First-principles data

β-phase Si3N4 (0001) surface functionalized with OH at 6.0 groups/nm² and NH at 6.0 groups/nm², etch step (*N)2(*NH)Si(OH) + HF(g) + NH3(g) → (*N)(*NH)SiF(OH) + *NH + NH3(g) (HF breaking the Si-N back bond (to *N), with NH3 as the proton's relay), 1.50 nm² cell by transition-state theory on r2SCAN+rVV10 (remark: this method missed its lab check on barriers; a higher saddle may lie on the way; a proton is already shared or passed in the adsorbed state; the saddle covers only a later part of the step; the surface is metastable, as it has a lower form) -> log10(k/s⁻¹) for barrier crossing from the adsorbed state at 25 °C -10.6, log10(k/s⁻¹) for barrier crossing from the adsorbed state at 250 °C -0.1, log10(k/s⁻¹) for barrier crossing from the adsorbed state at 600 °C 5.5
amorphous SiO2 (4.1 OH/nm²), etch step (*O)3SiF + HF(g) → (*O)2SiF2 + *OH (HF breaking the Si-O back bond), at a site where one Si atom starts bonded to F at 1.58, O at 1.60, O at 1.61, O at 1.63 Å, 1.45 nm² cell by transition-state theory on r2SCAN+rVV10 (remark: this method missed its lab check on barriers; one patch of a glass that a learned potential made; one site of one small amorphous model; the reference surface relaxed to a lower form; the surface is metastable, as it has a lower form) -> log10(k/s⁻¹) from the adsorbed state at 25 °C -9.8, log10(k/s⁻¹) from the adsorbed state at 250 °C -0.2, log10(k/s⁻¹) from the adsorbed state at 600 °C 5.0
GaN(10-10) slab whose top Ga atoms each carry one NH2 and whose top N atoms each carry one H, reaction NH2* + H2O2 → OOH* + NH3 (surface group's replacement), 0.99 nm² cell by transition-state theory on HSE06-D3(BJ)//r2SCAN+rVV10 (remark: not checked against measurements) -> log10(k/s⁻¹) from the adsorbed state at 300 °C 3.9, log10(k/s⁻¹) from the adsorbed state at 400 °C 5.1